Simulation summary

Within HSE06 on r²SCAN geometries, an O atom (neighbours Ga at 1.81 Å (which has 4 O), In at 2.14 Å (5 O), In at 2.60 Å (6 O); 2.55 Å from the defect) at interstitial H (charge -1; as H on metal; nearest metals Ga at 1.6 Å, In at 2.1 Å, In at 2.7 Å, Zn at 3.3 Å and In at 3.4 Å) in a-InGaZnO4 (remark: such values missed their lab check; a learned potential made the glass; usually not the lowest form at this charge) is found to have a C_Q(¹⁷O) of 4.70 MHz and a η (EFG) of 0.75.